[r²SCAN+rVV10 with HSE06 band edges] I-42d SiO2(101) on P-3m1 CaMg2Sb2(10-11): valence band discontinuity ΔE_v (positive if higher in SiO2) = -5.41 eV, conduction band discontinuity ΔE_c (positive if higher in SiO2) = 1.24 eV
[r²SCAN+rVV10 with HSE06 band edges] I41/a CaZnF4(001) on R-3c InF3(10-14): valence band discontinuity ΔE_v (positive if higher in CaZnF4) = -0.24 eV, conduction band discontinuity ΔE_c (positive if higher in CaZnF4) = 1.15 eV
[r²SCAN+rVV10 with HSE06 band edges] Cu2GeSe3(010) (Cc)/NbRuSb(110) (F-43m) interface: valence band discontinuity ΔE_v (positive if higher in Cu2GeSe3) = 0.01 eV, conduction band discontinuity ΔE_c (positive if higher in Cu2GeSe3) = -0.50 eV
[HSE06] CdSe(100) (F-43m)/CuAlTe2(001) (I-42d) interface, fit 2 (remark: not checked against measurements): valence band discontinuity ΔE_v (positive if higher in CdSe) = -1.18 eV, conduction band discontinuity ΔE_c (positive if higher in CdSe) = -1.90 eV
[r²SCAN+rVV10 with HSE06 band edges] F-43m ErNiSb(110) on F-43m BP(110) (remark: 4f levels left out): valence band discontinuity ΔE_v (positive if higher in ErNiSb) = 0.43 eV, conduction band discontinuity ΔE_c (positive if higher in ErNiSb) = -1.13 eV
[r²SCAN+rVV10 with HSE06 band edges] MoS2(0001) (R3m)/As2S3(010) (P21/c) interface: valence band discontinuity ΔE_v (positive if higher in MoS2) = 0.56 eV, conduction band discontinuity ΔE_c (positive if higher in MoS2) = -0.73 eV
[r²SCAN+rVV10 with HSE06 band edges] CdZnTe2(001) (P-4m2) [zincblende (100)]/Te(10-10) (P3121) interface: valence band discontinuity ΔE_v (positive if higher in CdZnTe2) = 0.02 eV, conduction band discontinuity ΔE_c (positive if higher in CdZnTe2) = 1.14 eV
[r²SCAN+rVV10] ZnSiAs2(100) (I-42d)/Si3Ge(110) (P-4m2) [diamond structure (100)] interface, fit 2 (remark: not checked against measurements): valence band discontinuity ΔE_v (positive if higher in ZnSiAs2) = 0.05 eV, conduction band discontinuity ΔE_c (positive if higher in ZnSiAs2) = 0.92 eV
[r²SCAN+rVV10 with dielectric-dependent hybrid r²SCAN band edges] BeS(110) (F-43m)/BAs(110) (F-43m) interface: valence band discontinuity ΔE_v (positive if higher in BeS) = -2.90 eV
[r²SCAN+rVV10 with HSE06 band edges] AlP(110) (F-43m)/CuAlSe2(110) (I-42d) interface, fit 2 (remark: this method missed its lab check): valence band discontinuity ΔE_v (positive if higher in AlP) = -0.30 eV, conduction band discontinuity ΔE_c (positive if higher in AlP) = -0.35 eV
[r²SCAN+rVV10 with HSE06 band edges] AgInO2(01-12) (R-3m)/GeO2(100) (P42/mnm) interface: valence band discontinuity ΔE_v (positive if higher in AgInO2) = 1.66 eV, conduction band discontinuity ΔE_c (positive if higher in AgInO2) = -0.47 eV
[r²SCAN+rVV10 with HSE06 band edges] Fm-3m Li2Se(111) on R-3 BaSnF6(11-20): valence band discontinuity ΔE_v (positive if higher in Li2Se) = 6.02 eV, conduction band discontinuity ΔE_c (positive if higher in Li2Se) = 1.95 eV
[r²SCAN+rVV10] MgSiAs2(110) (I-42d)/CdGeAs2(110) (I-42d) interface (remark: this method missed its lab check): valence band discontinuity ΔE_v (positive if higher in MgSiAs2) = -0.60 eV, conduction band discontinuity ΔE_c (positive if higher in MgSiAs2) = 0.73 eV
[r²SCAN+rVV10 with HSE06 band edges] BaAgP(10-10) (P63/mmc)/MgV2O6(001) (C2/m) interface: valence band discontinuity ΔE_v (positive if higher in BaAgP) = 3.71 eV, conduction band discontinuity ΔE_c (positive if higher in BaAgP) = 0.46 eV
[r²SCAN+rVV10 with dielectric-dependent hybrid r²SCAN band edges] F-43m CuBr(110) on P-4m2 Ga2AsP(100) [zincblende (110)], fit 3 (remark: this method missed its lab check): valence band discontinuity ΔE_v (positive if higher in CuBr) = -0.66 eV, conduction band discontinuity ΔE_c (positive if higher in CuBr) = 0.17 eV
[HSE06] MgGeP2(101) (I-42d)/AgGaS2(101) (I-42d) interface, fit 3 (remark: this method missed its lab check): valence band discontinuity ΔE_v (positive if higher in MgGeP2) = -0.11 eV, conduction band discontinuity ΔE_c (positive if higher in MgGeP2) = -0.30 eV
[r²SCAN+rVV10 with HSE06 band edges] La4Ti3O12(0001) (R-3)/SiO2(10-10) (P3221) interface: valence band discontinuity ΔE_v (positive if higher in La4Ti3O12) = 1.68 eV, conduction band discontinuity ΔE_c (positive if higher in La4Ti3O12) = -1.69 eV
[r²SCAN+rVV10 with HSE06 band edges] AlGaAs2(112) (P-4m2) [zincblende (110)]/AlInAs2(112) (P-4m2) [zincblende (110)] interface, fit 2 (remark: not checked against measurements): valence band discontinuity ΔE_v (positive if higher in AlGaAs2) = -0.13 eV, conduction band discontinuity ΔE_c (positive if higher in AlGaAs2) = 0.23 eV
[r²SCAN+rVV10 with HSE06 band edges] ZrS2(0001) (P-3m1)/GeSe(100) (Pnma) interface: valence band discontinuity ΔE_v (positive if higher in ZrS2) = -1.14 eV, conduction band discontinuity ΔE_c (positive if higher in ZrS2) = -0.80 eV
[r²SCAN+rVV10 with HSE06 band edges] Ge3N4(10-10) (P31c)/CuAlTe2(110) (I-42d) interface: valence band discontinuity ΔE_v (positive if higher in Ge3N4) = -1.52 eV, conduction band discontinuity ΔE_c (positive if higher in Ge3N4) = 0.19 eV
[r²SCAN+rVV10 with HSE06 band edges] Al4C3(0001) (R-3m)/MoS2(0001) (P63/mmc) interface: valence band discontinuity ΔE_v (positive if higher in Al4C3) = 0.79 eV, conduction band discontinuity ΔE_c (positive if higher in Al4C3) = 1.49 eV
[r²SCAN+rVV10 with HSE06 band edges] CdS(100) (F-43m)/InP(100) (F-43m) interface, fit 2: valence band discontinuity ΔE_v (positive if higher in CdS) = -0.59 eV [experiment: the interface of InP with CdS: valence band offset = 0.77 eV (InP's edge is the higher, (110) face, crystalline CdS on InP(110), photoemission)]
[r²SCAN+rVV10 with HSE06 band edges] SrO(100) (Fm-3m)/BiInO3(110) (Pna21) interface: valence band discontinuity ΔE_v (positive if higher in SrO) = 0.27 eV
[r²SCAN+rVV10 with HSE06 band edges] Sc2S3(001) (Fddd)/BN(0001) (P63/mmc) interface: valence band discontinuity ΔE_v (positive if higher in Sc2S3) = 1.06 eV, conduction band discontinuity ΔE_c (positive if higher in Sc2S3) = -2.52 eV
[r²SCAN+rVV10 with HSE06 band edges] R-3c CaCO3(10-11) on Pnma Li3PO4(100): valence band discontinuity ΔE_v (positive if higher in CaCO3) = 0.13 eV, conduction band discontinuity ΔE_c (positive if higher in CaCO3) = -0.70 eV
[r²SCAN+rVV10 with HSE06 band edges] Pnma Sb2Se3(100) on I-4 ZnIn2Se4(100): valence band discontinuity ΔE_v (positive if higher in Sb2Se3) = 1.30 eV, conduction band discontinuity ΔE_c (positive if higher in Sb2Se3) = 0.82 eV
[r²SCAN+rVV10 with HSE06 band edges] I-42d ZnGeAs2(100) on I-42d MgGeP2(001) (remark: not checked against measurements): valence band discontinuity ΔE_v (positive if higher in ZnGeAs2) = 0.76 eV, conduction band discontinuity ΔE_c (positive if higher in ZnGeAs2) = -0.31 eV
[r²SCAN+rVV10 with HSE06 band edges] I-42d ZnSiAs2(110) on I-42d ZnSnP2(110) (remark: not checked against measurements): valence band discontinuity ΔE_v (positive if higher in ZnSiAs2) = 0.21 eV, conduction band discontinuity ΔE_c (positive if higher in ZnSiAs2) = 0.19 eV
[HSE06] AlInAs2(112) (P-4m2) [zincblende (110)]/AgInS2(110) (I-42d) interface, fit 3 (remark: not checked against measurements): valence band discontinuity ΔE_v (positive if higher in AlInAs2) = 0.81 eV, conduction band discontinuity ΔE_c (positive if higher in AlInAs2) = 0.76 eV
[r²SCAN+rVV10 with HSE06 band edges] CdS(11-20) (P63mc)/AlInAs2(100) (P-4m2) [zincblende (110)] interface: valence band discontinuity ΔE_v (positive if higher in CdS) = -1.37 eV, conduction band discontinuity ΔE_c (positive if higher in CdS) = -0.57 eV
[r²SCAN+rVV10 with HSE06 band edges] Pmc21 AlInN2(100) [wurtzite (11-20)] on P63/mmc MoSe2(0001): valence band discontinuity ΔE_v (positive if higher in AlInN2) = -0.26 eV, conduction band discontinuity ΔE_c (positive if higher in AlInN2) = 0.85 eV
[HSE06] F-43m CdTe(110) on P-4m2 CdZnTe2(100) [zincblende (110)], fit 3 (remark: this method missed its lab check): valence band discontinuity ΔE_v (positive if higher in CdTe) = -0.16 eV, conduction band discontinuity ΔE_c (positive if higher in CdTe) = -0.39 eV